DFT results

PBEsol+DMFT predicts that the point defect V_Sb[0] (site 3 of 3) in La₂MnRh₃Sb₄ (P4̄m2) (30 atoms per supercell) has a maximum PM-phase persistent d-shell moment of 3.778 μB and a maximum short-time (τ = 0) d-shell moment of 3.899 μB.
PBEsol+DMFT predicts that CCrN₄Ti₄ (C2/m) (remark: not the ground state) has a maximum PM-phase persistent d-shell moment of 1.550 μB and a maximum short-time (τ = 0) d-shell moment of 2.259 μB.
PBEsol+DMFT gives the (100) facet of CoCuPt₂ (I4/mmm) (7.6 Å slab) a maximum PM-phase persistent d-shell moment of 1.900 μB and a maximum short-time (τ = 0) d-shell moment of 2.021 μB.
PBEsol+DMFT gives MoSe₄V (Pmma) a maximum PM-phase persistent d-shell moment of 0.437 μB and a maximum short-time (τ = 0) d-shell moment of 1.866 μB.
PBEsol+DMFT predicts that MnNiS4 (C2/m) has a maximum PM-phase persistent d-shell moment of 2.796 μB and a maximum short-time (τ = 0) d-shell moment of 3.098 μB.
PBEsol+DMFT gives a thin (110)-oriented layer of NiSe (≈9-Å-thick layer) a maximum PM-phase persistent d-shell moment of 0.666 μB, a maximum short-time (τ = 0) d-shell moment of 1.088 μB and a quasiparticle mass renormalization of 2.663.
PBEsol+DMFT gives MoSi7C8 (P3m1) a maximum PM-phase persistent d-shell moment of 0.123 μB and a maximum short-time (τ = 0) d-shell moment of 1.742 μB.
PBEsol+DMFT predicts that AgCu₂Ni (I4/mmm) has a maximum PM-phase persistent d-shell moment of 0.214 μB, a maximum short-time (τ = 0) d-shell moment of 0.968 μB and a quasiparticle mass renormalization of 1.540.
PBEsol+DMFT predicts that the (001) facet of Cu₄Ni₄Pd (I4/mmm) (3.5 Å slab) has a maximum PM-phase persistent d-shell moment of 0.665 μB and a maximum short-time (τ = 0) d-shell moment of 1.021 μB.
PBEsol+DMFT gives the (001) facet of Al₃Fe₂ (I4/mmm) (14.2 Å slab) a maximum PM-phase persistent d-shell moment of 0.277 μB, a maximum short-time (τ = 0) d-shell moment of 1.625 μB and a quasiparticle mass renormalization of 1.413.
PBEsol+DMFT predicts that the (001) surface of Ti3Rh (Cmcm) (13.1 Å film) has a maximum PM-phase persistent d-shell moment of 0.336 μB, a maximum short-time (τ = 0) d-shell moment of 1.729 μB and a quasiparticle mass renormalization of 1.233.
PBEsol+DMFT predicts that a sheet of Fe2Ga2S5 (P63/mmc) (2 layers) (remark: not the ground state) has a maximum PM-phase persistent d-shell moment of 3.285 μB and a maximum short-time (τ = 0) d-shell moment of 3.369 μB.